We ran r²SCAN on HSE06 geometries on the Si_Ga-Zn_Ga associate in indium gallium zinc oxide [P2/m, #10] (Ga and Zn ordered in rows, charge +1, spin 1/2, about C1 symmetry, nucleus: O with 2 Ga at 1.91 to 2.14 Å and 2 Zn at 1.98 to 2.01 Å, 2.64 Å from the atom with the most spin) (remark: in a test radical the isotropic part was over 25% off the all-electron value) and found that its isotropic part of the ¹⁷O hyperfine tensor is -10.2 MHz and its ¹⁷O anisotropic hfi parameter (A∥ − a)/2 is -11.4 MHz.
When the surface reaction C2H2_ads → CHC_ads + H_ads on single-crystal Mo(111) is calculated with harmonic transition-state theory on optB88-vdW//rev-vdW-DF2 (remark: the same calculation in rev-vdW-DF2 missed its lab check on barriers), the decadic logarithm of the forward rate coefficient in s⁻¹ at 200 °C is 8.4, the decadic logarithm of the forward rate coefficient in s⁻¹ at 300 °C is 9.3, the decadic logarithm of the forward rate coefficient in s⁻¹ at 400 °C is 9.9, the log10 of the site-normalized backward rate constant in s⁻¹ at unit coverages, 300 °C is 5.3 and the log10 of the reactive sticking coefficient at 300 °C is 0.0.
We ran rev-vdW-DF2 on Cu in place of one Sc atom 4.9 Å below the Al/Sc-terminated Al3Sc(111) surface and found that its height of the copper atom over the uppermost atoms of the pristine surface is -4.57 Å, its off-site displacement of Cu is 0.54 Å, its nearest Cu–Al separation is 2.54 Å, its QTAIM charge of Cu is -0.93 e and its maximum host-atom displacement Δr_max is 0.12 Å.
When the reaction BuPO3H2 → O2P(OH)Bu* + H* (by O-H scission; BuPO3H2 = butylphosphonic acid) on hydroxylated monoclinic ZrO2(-111), with 4.5 bridging OH per nm² (1.33 nm² cell) is calculated with HSE06-D3(BJ)//r²SCAN+rVV10 (remark: not checked against measurements; the product is barely a minimum), the reaction energy to the adsorbed products, relative to the separated reactants is -2.71 eV.
We ran HSE06 on r²SCAN geometries on a Ga atom (bonded to 5 O; 3.06 Å from the defect) at interstitial H (charge -1; as a hydroxyl; nearest metals Ga at 2.4 Å, Ga at 2.7 Å, Ga at 2.8 Å, Ga at 2.9 Å and Ga at 3.1 Å) in amorphous Ga2O3 (remark: such values missed their lab check; a learned potential made the glass; metals trap two of the electrons, and in HSE06 such forms are almost never as stable as charge +1) and found that its ⁷¹Ga quadrupolar coupling constant C_Q is 11.3 MHz.
When a 3-layer stack of α-In2Se3 (fourfold side down) in AbBcA BcCaB CaAbC stacking (sites lettered from the bottom, anions in capitals) is calculated with rev-vdW-DF2 (remark: not checked against measurements), the a (constrained to the monolayer lattice constant aML) is 4.057 Å.
We ran PBEsol on HSE06 geometries on the S_Si-C_i associate in diamond cubic elemental silicon [Fd-3m, #227] (charge +1, spin 1/2, about Cs symmetry, nucleus: S with 1 C at 1.74 Å and 2 Si at 2.26 Å, part of the defect, 1.74 Å from the atom with the most spin) (remark: another electronic state than HSE06's) and found that its ³³S NQCC is 26.5 MHz and its integrated spin magnetization in the atom's Voronoi volume is 0.005 electrons.
When the gas-phase electron-impact dissociative ionization C2F5 + e⁻ → CF2⁺ + CF3 + 2e⁻ (parent molecule: pentafluoroethyl radical) is calculated with PBE0-D3(BJ)//ωB97X-D3(BJ) (remark: not checked against measurements), the thermochemical threshold at 0 K is 13.70 eV.
We ran ωB97M-V//ωB97X-D3(BJ) on the gas-phase dissociation Nb(O)Me3 → NbMe3 + O (remark: not checked against measurements) and found that its bond dissociation energy at 0 K is 7.95 eV.
We ran transition-state theory on optB88-vdW//r²SCAN+rVV10 on the reaction N-H* + TiBr4 → N-TiBr3* + HBr on amorphous Si3N4 with 4.3 NH2 and 4.3 NH per nm² (1.16 nm² cell, gas at 10 Pa) (remark: r2SCAN+rVV10 missed its lab check on sticking probabilities; includes a surface proton's move; its edge-sharing tetrahedra may be unusually reactive; one patch of a glass that a learned potential made; the adsorbed by-product has given its proton to another atom; the saddle may be that of another motion; the slab has a lower form) and found that its log10 of the net rate per site in s⁻¹ at 150 °C, ignoring competing reactions is 0.8, its log10 of the net rate per site in s⁻¹ at 250 °C, ignoring competing reactions is 3.1, its log10 of the net rate per site in s⁻¹ at 350 °C, ignoring competing reactions is 3.7 and its log10 of the net rate per site in s⁻¹ at 450 °C, ignoring competing reactions is 3.3.
When an O atom (bonded to 1 In, 1 Ga and 1 Zn at 1.78 to 2.13 Å) in amorphous indium gallium zinc oxide with an atomic ratio of In:Ga:Zn = 2:1:1 (defect-free, melt-quenched sample 7) is calculated with LAK on r²SCAN geometries (remark: such values missed their lab check; a learned potential made the glass), the ¹⁷O NMR quadrupolar coupling parameter C_Q is 3.49 MHz.
We ran transition-state theory on r²SCAN-D4//PBE0-D3(BJ) on the gas-phase reaction Ta(tBu)F4 → TaHF4 + Me2C=CH2 (remark: not checked against measurements) and found that its log10 of the HPL rate constant k∞ in s⁻¹ at 200 °C is -2.0, its log10 of the HPL rate constant k∞ in s⁻¹ at 300 °C is 0.6 and its log10 of the HPL rate constant k∞ in s⁻¹ at 400 °C is 2.4.
When the gas-phase reaction AlHMe2 → AlMe2 + H is calculated with CCSD(T)//PBE0-D3(BJ) (remark: not checked against measurements), the bond-breaking enthalpy at 298 K is 357.2 kJ/mol.
When bis(acetylacetonato)dicarbonylruthenium adsorbed on a full inhibitor layer of bis(dimethylamino)dimethylsilane (bound by SiMe2(NMe2)2 + H* → SiC4H12N* + C2H7N; 2.1 per nm²) on amorphous SiO2 surface with an OH density of 4.1 nm⁻² (cell footprint 1.45 nm²) is calculated with transition-state theory on HSE06-D3(BJ)//r²SCAN+rVV10 (remark: not checked against measurements; one patch of a glass that a learned potential made; the slab has a lower form; with estimated vibrations), the Arrhenius activation energy for molecular desorption (250 °C) is 0.73 eV, the log10 of the rate constant for non-dissociative desorption in s⁻¹ at 150 °C is 10.0, the log10 of the rate constant for non-dissociative desorption in s⁻¹ at 250 °C is 11.7 and the log10 of the rate constant for non-dissociative desorption in s⁻¹ at 350 °C is 12.8.
When a Ga atom (bonded to 4 O; 3.26 Å from the defect) at an O vacancy (charge +2; the missing O was bonded to 2 In, 1 Ga and 1 Zn; nearest metals Zn at 2.0 Å, In at 2.2 Å, Ga at 2.3 Å, In at 2.6 Å and Zn at 3.1 Å) in amorphous indium gallium zinc oxide with an atomic ratio of In:Ga:Zn = 4:2:3 is calculated with r2SCAN (remark: not checked against measurements; a learned potential made the glass; without the cell's charged background, about 0.2 eV higher per unit of positive charge; with the core hole its sign may differ), the Ga 1s binding energy shift without final-state effects, relative to the Ga average in the defect-free film is 0.04 eV and the initial-state gallium 1s core-electron binding energy minus that of the same atom without the defect is -0.31 eV.
We ran r²SCAN+rVV10 on rutile TiO2 with 3 Ge for Ti in 8 formula units (one quasi-random cell, stress-free, space group C2/m, the ideal rutile cell's axes a ≤ b) (remark: this method missed its lab check; undoped rutile TiO2 comes out much too soft) and found that its soft-mode frequency along the a axis is 96 1/cm, its soft-mode frequency along the b axis is 96 1/cm, its c-axis soft-mode frequency is 223 1/cm, its relative weight of the soft mode in the phonon part of the permittivity (E ∥ a) is 0.10, its Δε_soft/ε_ion along b is 0.10 and its soft-mode fraction of the ionic dielectric constant along c is 0.17.
When the aqueous conversion of [Fe(NH3)(OH)(H2O)3]⁺ (trigonal bipyramidal, quintet) to [Fe(NH3)(OH)(H2O)4]⁺ (octahedral, quintet) (reaction balanced with liquid water) is calculated with r²SCAN-D4/SMD//B3LYP-D4 with no outer waters (remark: not checked against measurements), the standard Gibbs energy change at 25 °C is 3.0 kJ/mol.
We ran RPBE//rev-vdW-DF2 on CH2CCH_ads → CHCCH_ads + H_ads on aluminum-terminated RuAl(100) and found that its reaction barrier measured from the adsorbed reactant is 1.52 eV.
We ran RPBE on Ir self-diffusion along the coincidence interface of Ir(111) with Si-terminated 3C-SiC(111) (surface cell ratio 4:3, misorientation 30°, ε1 = 1.9% and ε2 = 1.9% in SiC) (remark: the same calculation in r2SCAN missed its lab check; an idealized interface) and found that its activation enthalpy of diffusion in the [-101] direction, including any defect formation enthalpy is 3.55 eV, its activation enthalpy of diffusion in the [1-21] direction, including any defect formation enthalpy is 3.55 eV and its change in diffusion activation energy from bulk to boundary (direction of lowest activation energy) is -0.52 eV.
We ran HSE06 on r²SCAN geometries on an In atom (bonded to 5 O; 3.13 Å from the defect) at an O vacancy (charge 0; the missing O was bonded to 2 In and 1 Ga; nearest metals Ga at 1.8 Å, In at 2.1 Å, In at 2.6 Å, In at 3.1 Å and In at 3.2 Å) in amorphous indium gallium zinc oxide with an atomic ratio of In:Ga:Zn = 10:1:1 (remark: such values missed their lab check, which had only other elements; a learned potential made the glass; it may ionize in a larger cell) and found that its ¹¹⁵In C_Q is -99 MHz.
When the reaction Ir(chd)* + O* → Ir(cyclo[CH2CHCHCHCHCH])* + OH* on Ir(111) (chd: 1,3-cyclohexadiene) is calculated with harmonic transition-state theory on rev-vdW-DF2 (remark: this method missed its lab check on barriers), the 200 °C forward rate constant per site at unit coverages, log10(k/s⁻¹) is 2.1, the 300 °C forward rate constant per site at unit coverages, log10(k/s⁻¹) is 4.0, the 400 °C forward rate constant per site at unit coverages, log10(k/s⁻¹) is 5.3 and the log10 of the site-normalized backward rate constant in s⁻¹ at unit coverages, 300 °C is 5.3.
We ran r²SCAN ΔSCF on an O atom (bonded to 4 Hf at 2.10 to 2.22 Å; 3.2 Å from the defect's centre; 4.3 Å into the monoclinic HfO2(010) from the electrode's outer plane) at interstitial O (1.5 Å into the monoclinic HfO2(010) from the electrode's outer plane) in a stack of W(110)/m-HfO2(010)/W(110) MIM structure with 5.6 added oxygen atoms per nm² (remark: atoms' shifts narrowly missed their lab check; one small model of the interface; the oxide's binding energies are probably too high) and found that its O 1s core-level binding energy referenced to EF and calibrated against one experimental peak is 531.49 eV.
We ran HISS on H_i in hafnium(IV) silicate [I41/amd, #141] (total magnetic moment 0 μB for q = +1 and 1 μB for q = 0) (remark: one charge is never the lowest (negative U); this method missed its lab check) and found that its E(+/0) - E_VBM is 6.89 eV and its E_CBM - E(+/0) is 1.31 eV.
When an O atom (bonded to Mo) of intact adsorbed MoO2Cl2 on hydroxylated wurtzite ZnO(0001), with 5.6 bridging OH per nm² (coverage 0.92 per nm²) is calculated with r²SCAN on r²SCAN+rVV10 geometries (remark: the slab has an unscreened polarization field; partly dissociated, with a bond stretched by over 18%; a bond of the surface opens), the ground-state QTAIM charge of O is -0.78 e.
We ran ωB97X-D3(BJ) on the gas-phase reaction RuCp2 + SiCl(OSiH3)3 → RuCpCl + Si(OSiH3)3(cyclo[CHCHCHCHCH]) (second reactant: a molecular model of a chloride; surface modeled: silica) and found that its length of the reacting Ru–C bond in the first reactant is 2.17 Å, its MBO of the reacting Ru–C bond in reactant 1 is 2.44, its Ru partial charge in the first reactant (Hirshfeld scheme) is 0.30 e, its Si–Cl bond length (reacting bond, second reactant) is 2.06 Å, its Mayer bond index for the Si-Cl bond that reacts in the second reactant is 1.12 and its Hirshfeld stockholder charge on the Si atom where the second reactant reacts is 0.57 e.
We ran rev-vdW-DF2 on the reaction Co(Me-amd)2(g) → Co(s) + 2 CH3NCNCH3(g) + C2H4(g) + H2(g) (Me-amd: N,N'-dimethylacetamidinate) (remark: this method missed its lab check, putting depositions too far uphill) and found that its electronic reaction energy ΔEr is 2.35 eV, its free energy change of the reaction at 200 °C, 1 bar of each gas is -0.10 eV, its free energy change of the reaction at 300 °C, 1 bar of each gas is -0.54 eV and its free energy change of the reaction at 400 °C, 1 bar of each gas is -0.98 eV.
We ran transition-state theory on r²SCAN-D4//PBE0-D3(BJ) on the gas-phase reaction La(Me-amd)3 + H2O → La(OH)(Me-amd)2 + HMe-amd (Me-amd: N,N'-dimethylacetamidinato) (remark: not checked against measurements; the saddle lies below the separated products; the reactants first form a complex; the barrier from the reactants' complex may be much higher) and found that its log10 of the effective first-order rate constant in s⁻¹ for 100 Pa of coreactant at 300 °C is 6.8 and its log10 of the effective first-order rate constant in s⁻¹ for 100 Pa of coreactant at 400 °C is 5.9.
When MoOBr4 → MoOBr3 + Br (gas phase) is calculated with PBE0-D3(BJ)//ωB97X-D3(BJ) (remark: not checked against measurements), the bond dissociation energy at 0 K is 1.39 eV.
When the conversion of Si(NH2)(NHSiH3)3 and H2O to SiH3(NH2) and Si(OH)(NH2)(NHSiH3)2 in an aqueous medium (1 M in pure H2O, no dissociation, no explicit solvent waters) is calculated with r²SCAN-D4/SMD//B3LYP-D4 (remark: checked against only a few measurements), the Gibbs free energy of reaction at 25 °C is -42.6 kJ/mol.
When CH3CHC_ads on rhodium (211) is calculated with r²SCAN+rVV10//rev-vdW-DF2 (remark: the same calculation in rev-vdW-DF2 missed its lab check; the slab's lower magnetic state isn't used), the E_form using CH4 gas and H2 gas as references is 2.02 eV.
When a Pca2_1 ZrO2(111) ferroelectric capacitor with Si-terminated NiSi2(111) electrodes under short-circuit boundary conditions (film thickness 6 cation planes, fluorite-structured NiSi2 strained in-plane to match the film, atomically sharp interfaces, single-domain state, P measured from cubic fluorite) is calculated with r²SCAN+rVV10 (remark: this method missed its lab check; the electrode is strained by up to 5.6%; includes any change in the interface's bonding), the electron barrier with polarization pointing away from the electrode minus that with it pointing toward the electrode is -0.40 eV, the Φn(P away from electrode) − Φn(P toward electrode), scaled to a thick film is -0.33 eV and the effective interfacial screening length is -0.047 Å.
We ran HISS + one-dimensional multiphonon theory with HSE06 coupling on the Si_Ga-V_N associate in hexagonal gallium mononitride (total magnetic moment 0 μB for q = +2 and 1 μB for q = +1) (remark: the pair isn't bound at some charges; such values missed their lab check badly, and real capture can be far faster) and found that its electron trapping cross-section at 300 K, direct multiphonon mechanism, trap charge +2 before capture is 2.5e-15 cm².